With DFT (LDA), we obtain for a sheet of InSbSe3 in P3m1 (2 layers) (remark: doubtful) an electron affinity of 4.5 eV. Calculations on the (11-20) surface of Li2TiN2 in P-3m1 (9.1 Å film) with DFT (LDA) yield an electron affinity of 2.6 eV. With HISS, we obtain for the (10-11) surface of Li2ZrF6 (lithium hexafluorozirconate) in P-31m, No. 162 (thickness t = 9.5 Å) an electron affinity of 2.6 eV. Calculations on the (11-20) surface of CsAcSSe in R3m, No. 160 (thickness t = 6.7 Å) with DFT (r2SCAN) yield an electron affinity of 1.6 eV. With rev-vdW-DF2, we obtain for a sheet of MgSnSi2O6 in R3 (2 layers) (remark: doubtful) an electron affinity of 1.6 eV. Calculations on the (10-11) surface of SrAl2Ge2O8 in P-3 (11.9 Å film) with DFT (PBEsol) yield an electron affinity of 4.0 eV. With HISS, we obtain for the (11-20) surface of NaScS2 in R-3m, No. 166 (thickness t = 7.4 Å) an electron affinity of 2.5 eV. Calculations on the (11-20) surface of CuHfNS in R-3m, No. 166 (thickness t = 9.0 Å) with r2SCAN+D3(BJ)-ATM yield an electron affinity of 4.0 eV. Calculations on a (001) film of Pb2RuBiO6 (about 8 Å thick (on the ordered crystal's own axes), with Ba for the outermost Pb) with HISS yield an electron affinity of 1.4 eV. With HISS+SOC, we obtain for the (100) surface of BaSrSi in Pnma, No. 62 (thickness t = 16.8 Å) an electron affinity of 1.4 eV. Calculations on the (100) surface of Cs2TiClBr5 in I4mm, No. 107 (thickness t = 7.5 Å) with hybrid DFT (HSE06) yield an electron affinity of 4.1 eV. Calculations on the (010) surface of Cu3Nb2O8 in P-1, No. 2 (thickness t = 4.8 Å) with DFT (r2SCAN) (remark: not the ground state) yield an electron affinity of 7.1 eV. With DFT (PBEsol), we obtain for the (010) surface of YTaN2O in Pmc2_1, No. 26 (thickness t = 18.4 Å) an electron affinity of 3.0 eV. Calculations on the (100) surface of CdZn2SeTe2 in I-4m2, No. 119 (thickness t = 10.7 Å) with PBEsol+D3 yield an electron affinity of 3.8 eV. With DFT (r2SCAN), we obtain for the (010) surface of SrSbO2Cl in P2_1/m, No. 11 (thickness t = 6.2 Å) an electron affinity of 1.7 eV. With DFT (r2SCAN), we obtain for the (010) surface of BaAgBiTe3 in P21/m (4.5 Å film) an electron affinity of 3.4 eV.